Computed values

Formula; Space group; Theory; Average volume per atom [A^3/atom]
Hg2Mg3ZnS4Se2; #6; r²SCAN; 24.3